{"compound": "Zn16PdHf15O48", "space_group": "R3", "system": "(10-14) surface", "method": "r2SCAN", "remark": "may be polar", "surface energy [J/m2]": 1.57}
{"compound": "Ba₂(SO₄)₂·H₂O", "space_group": "P1", "method": "r2SCAN", "density [g/cm³]": 3.50, "cohesive energy [eV/atom]": 4.78}
{"compound": "CuMnO₃", "space_group": "P1̄", "method": "r²SCAN+U", "volume [Å³/atom]": 9.7}
{"compound": "FGa₈HN₈O₃Zn₃", "space_group": "Cmc2₁", "method": "HSE06+D3", "volume [Å³/atom]": 11.2}